Ca₃SiO (#74) was studied in mTASK, where its average electron effective mass equals 0.18 m_0.
a (112̄0)-oriented Y₂PtTe surface (#166) (10.2 Å thick film) was studied in HSE06, where its electron work function equals 3.41 eV.
Within PET-OMat-S (machine-learned potential), Si substituting for Pd in TiPdGe (P31m) (1 in 9) is found to have an energy of substitution of 1.43 eV.
Within HSEsol, a (100)-oriented V₂RhGa surface (#139) (4.1 Å thick film) (remark: doubtful: it includes the strain energy of another functional's geometry) is found to have a surface energy per unit area of 2.45 J/m^2.